{"formula": "ordered TlIn₀.₅Ga₀.₅Br₂", "sg": "P2/m, #10", "xc": "r²SCAN+rVV10", "average electron effective mass [m₀]": 0.32}